AuSn2Te3 [Immm, #71] / r2SCAN / ρ 7.895 g/cm^3 / mean nearest-neighbor separation 3.014 angstrom / cell length a 4.357 angstrom / b 6.150 angstrom / unit-cell parameter c 12.83 angstrom / mean distance d_avg of the 6 nearest atoms from the Au site 2.990 angstrom
HfMn2Zn3 [P4/mmm, #123] / r2SCAN (remark: not the ground state) / ρ 8.706 g/cm^3 / mean nearest-neighbor separation 2.678 angstrom / cell length a 3.108 angstrom / unit-cell parameter c 9.565 angstrom / mean distance d_avg of the 14 nearest atoms from the Mn site 2.848 angstrom
Zn2Pb3SnS6 [P3m1, #156] / PBEsol / ρ 6.709 g/cm^3 / mean nearest-neighbor separation 2.708 angstrom / cell length a 3.915 angstrom / mean distance d_avg of the 6 nearest atoms from the Zn site 2.634 angstrom
Fe4Pt3Mn [C2/m, #12] / PBEsol / ρ 13.68 g/cm^3 / mean nearest-neighbor separation 2.597 angstrom / cell length a 8.484 angstrom / b 3.688 angstrom / unit-cell parameter c 7.454 angstrom / ∠(a, c) of the conventional cell 116.0 °
ZnIn2GeAs4 [I-42m] / PBEsol / ρ 5.479 g/cm^3 / mean nearest-neighbor separation 2.503 angstrom / cell length a 5.870 angstrom / unit-cell parameter c 11.74 angstrom / mean distance d_avg of the 4 nearest atoms from the Ge site 2.462 angstrom
WSnS4 [Cm, #8] / r2SCAN+rVV10 / ρ 5.699 g/cm^3 / mean nearest-neighbor separation 2.444 angstrom / cell length a 12.16 angstrom / b 3.361 angstrom / unit-cell parameter c 6.240 angstrom / ∠(a, c) of the conventional cell 100.1 °
Cu5Sn4 [I4/mmm] / r2SCAN / ρ 8.238 g/cm^3 / mean nearest-neighbor separation 2.612 angstrom / cell length a 8.913 angstrom / unit-cell parameter c 4.022 angstrom / mean distance d_avg of the 12 nearest atoms from the Sn site 3.056 angstrom
VWMo2Se8 [Imm2, #44] / r2SCAN+D3(BJ) / ρ 7.210 g/cm^3 / mean nearest-neighbor separation 2.508 angstrom / cell length a 3.306 angstrom / b 25.73 angstrom / unit-cell parameter c 5.732 angstrom / mean distance d_avg of the 6 nearest atoms from the V site 2.485 angstrom